Q: What does r2SCAN give for Ti at the Σ3 (112)[1-10] symmetric tilt grain boundary in fcc Al (1.28 solute atoms per nm²) (remark: this method missed its lab check)?
A: The E_seg at the most stable site (reference: most stable site in bulk Al, negative = bound) is -0.19 eV.